Computed values

Compound & Symmetry & Case & Functional & Remark & Result \\
\hline
Zr2HgAl & I4/mmm & - & DFT-r2SCAN & - & mass per unit volume 8.442 g/cm^3; ⟨d$_{NN}$⟩ 3.043 Å; lattice constant a 4.358 Å; cell length c 8.495 Å; shortest distance between mercury and a neighbouring atom 3.043 Å \\
CaSnTe$_2$ & P4/mmm, #123 & - & DFT-PBEsol & without LO-TO splitting & highest optical phonon frequency at Γ 167 cm-1 \\
ordered Rb$_2$Zr$_{0.5}$Ti$_{0.5}$As$_2$ & I222, #23 & fixed Rb$_4$ZrTiSb$_4$ cell & DFT-HSE06 & - & ⟨d$_{NN}$⟩ 3.039 Å; mean As-site bond distance (CN = 2) 2.583 Å \\
ruthenium(VIII) oxide (RuO$_4$) & C2/c, #15 & -1% (001) biaxial strain & r2SCAN+D3(BJ) & - & computed bandgap 2.55 eV \\
Co$_3$NiAl$_2$ & Cm, #8 & - & DFT-r2SCAN & - & shortest Ni–neighbor distance in the first coordination shell 2.460 Å; distance from Ni to its farthest first-shell neighbor 2.668 Å \\
AuInGeSe$_2$S$_2$ & C2, #5 & under uniaxial strain of -0.8% in the [100] direction & mTASK & - & effective mass of electrons 0.22 m0 \\
Li$_2$MnGeSe$_4$ & I-42m, #121 & moments aligned ↑↑↓ & PBEsol+U & - & magnetic moment 0.21 μB/atom \\
GaAlPSb & Pmc21 & - & SCAN & - & effective mass of electrons 0.15 m0 \\